crystal	space group	functional	result
Ga2AlN3	Imm2	DFT-r2SCAN	flatness of the equilibrium shape 1.065
CaTi2SnO6	Amm2	DFT-r2SCAN	flatness of the equilibrium shape 1.03; mean surface energy of the equilibrium shape 1.05 J/m²